Calculations on SrSO4 (strontium sulfate) in I4_1/a, tetragonal with HSE06 yield a theoretical least direct gap of 8.17 eV.

With r²SCAN, we obtain for TaNbC in P-3m1 a density of 11.33 g/cm³, an energy above competing phases of 5 meV/atom, a cohesive energy of 7.97 eV/atom and a states at Fermi level of 0.24 per eV per atom.

With r2SCANh, we obtain for MgNi2O4 in Imma, orthorhombic a net moment of 0.00 μB per atom.

Calculations on Li3Pt(OH)S2 in Immm, orthorhombic with r²SCAN yield a share of the equilibrium shape on its main form of face of 41 %, an elongation of the equilibrium shape of 2.26 and a formation energy of a 5 nm particle of -1.168 eV per atom.

Calculations on Ba7SrPb6Ti2O24 in R3 with HSE06 yield a theoretical band gap of 1.64 eV.

Calculations on 4H-indium nitride in P6_3mc, hexagonal (start: HSE06) with G0W0@HSE06 yield a least direct gap by G0W0 from HSE06 of 0.77 eV and an excess of the least direct gap over the band gap by G0W0 from HSE06 of 0.00 eV. As measured, InN (wurtzite, P63mc) has a band gap of 0.7 eV (298 K, approximate).

With r²SCAN, we obtain for V17S32 in C2/m, monoclinic an energy of formation of -1.06 eV per atom.

With r2SCAN+U+rVV10, we obtain for Cu3ScO6 in Cmmm, orthorhombic an energy of formation of -1.36 eV per atom.

Calculations on WTeSe in P63mc with r²SCAN yield a density of 8.97 g/cm³, an energy above competing phases of 49 meV/atom and a cohesive energy of 4.57 eV/atom.

Calculations on ScMg5 in P3m1 with r²SCAN (remark: the magnetic order is undecided) yield a largest atomic moment of 0.14 μB, a magnetisation of 0.02 T and a size of the spin polarisation at Fermi level of 4 %.

Calculations on Co9Ge4B2 in I-42m, tetragonal with r²SCAN yield a shear modulus of 94 GPa and a Young's modulus of 245 GPa.

With r2SCAN+D4, we obtain for Sc6NbTe7I7 in P321 a density of 4.82 g/cm³ and an energy above competing phases of 92 meV/atom.